pristine AlN(10-10), ordered monolayer of the thiol C6H6S (R-SH → RS* + H*, R = phenyl, H* on a surface anion), 4.32 molecules per nm², 2 per cell / rev-vdW-DF2 (remark: this kind of calculation missed its lab check; such changes were mostly too negative) / work function change upon coating (vacuum level shift, no band bending) -0.28 eV